First-principles data

Formula; Symmetry; Case; Functional; Average volume per atom [A^3/atom]
Cd0.944Pb0.056Se; P63mc; random alloy; r2SCAN+rVV10; 29